First-principles data

Q: What does r²SCAN give for monoclinic ZrSiSb2 (Pm)?
A: The sunlight absorbed by an opaque piece is 44 %, the daylight through a 10 nm film is 16 %, the width of hyperbolic range is 0.00 eV and the mean interband ε2 from 800 to 2500 nm is 28.

Q: What does r²SCAN give for rhombohedral LaY2Co9 (R-3m)?
A: The field gradient Vzz (La) is 14.5 ×10²¹ V/m², the field gradient's asymmetry (La) is 0.00, the quadrupole coupling size (La) is 72.4 MHz, the highest NQR line (La) is 15.5 MHz, the field gradient Vzz (Y) is 1.46 ×10²¹ V/m² and the field gradient's asymmetry (Y) is 0.00.

Q: What does r²SCAN+U give for cubic Sr2CrSbO6 (Fm-3m)?
A: The electron effective mass is 0.59 m_e.

Task: estimate the r²SCAN result for tetragonal SrRhAs (I41md).
Answer: permittivity at 633 nm (ε1) -4.7 and permittivity at 633 nm (ε2) 12

Q: What does r²SCAN give for MnFe3Rh4 (P4/mmm)?
A: The magnetic moment is 2.3 μB/atom.

Q: What does r²SCAN+rVV10 give for rhombohedral ordered Sr0.25Ca0.75Br2 (R-3m)?
A: The electron density of states mass is 1.4 m_e, the effective density of conduction states at 300 K is 4e+19 per cm³, the distance to the next conduction band is 0.00 eV, the hole mass is 1.2 m_e, the hole density of states mass is 1.4 m_e and the effective density of valence states at 300 K is 4.1e+19 per cm³.

Q: What does r²SCAN+rVV10 give for C7H6Cl3NO3 (P212121)?
A: The nearest neighbours (C–H) is 1.09 Å, the nearest neighbours (C–O) is 1.20 Å, the nearest neighbours (C–N) is 1.39 Å, the nearest neighbours (C–C) is 1.51 Å and the nearest neighbours (C–Cl) is 1.77 Å.

Q: What does r²SCAN give for hexagonal CaMgIn6 (P-6m2)?
A: The bulk modulus is 42 GPa.